wurtzite AlN in P63mc, Ge on Al's site next to Li on Al's site, charge +1, spin 1, about C1 symmetry, nucleus: Al with 4 N at 1.87 to 1.89 Å, 1.89 Å from the atom with the most spin, mean of 2 alike
functional: HSE06
remark: the ground state is unsure; the isotropic part lacks core polarization
smallest-magnitude principal component of A(²⁷Al): -12.1 MHz
principal ²⁷Al hyperfine coupling of second-largest magnitude: -13.8 MHz
largest-magnitude principal component of A(²⁷Al): -14.2 MHz